First-principles data

crystal, symmetry, functional, lowest optical-branch frequency at the BZ center (negative for an imaginary mode) [cm^-1]
Ge2InSb3Te4Se4, Cm, PET-OMAD-S (machine-learned potential), -78.35